At the r²SCAN+rVV10 level, the reaction O-H* + ZrCp(NMe2)3 → O-Zr(C5H5)(NMe2)2* + HNMe2 (first ligand exchange) on wurtzite ZnO(10-10) surface, hydroxylated to 3.0 terminal OH nm⁻² and 3.0 bridging OH nm⁻², with 3.0 H2O nm⁻² (1.34 nm² simulation cell) (remark: the saddle covers only a later part of the step; the saddle may be that of another motion) shows a R(H-N) in the transition-state geometry, new bond of 1.02 angstrom, a R(Zr-O) in the transition-state geometry, new bond of 3.47 angstrom, a TS bond length of the O–H bond that is cleaved of 2.02 angstrom, a TS bond length of the Zr–N bond that is cleaved of 2.36 angstrom and a lower bound on the imaginary vibrational wavenumber of the transition state of 44 1/cm.

At the r²SCAN+rVV10 level, the reaction O-Zr(NMe2)3* + H2O → O-Zr(NMe2)2(OH)* + HNMe2 (co-reactant's ligand exchange; following O-H* + Zr(NMe2)4 → O-Zr(NMe2)3* + HNMe2; the grafted Zr is bonded to two O of the surface) on hydroxylated (-111) surface of monoclinic HfO2, bearing 2.3 terminal and 2.3 bridging OH groups per square nanometre (1.31 nm² simulation cell) shows a R(H-N) in the transition-state geometry, new bond of 1.51 angstrom, a R(Zr-O) in the transition-state geometry, new bond of 2.43 angstrom, a TS bond length of the O–H bond that is cleaved of 1.06 angstrom, a TS bond length of the Zr–N bond that is cleaved of 2.23 angstrom and a lower bound on the imaginary vibrational wavenumber of the transition state of 127 1/cm.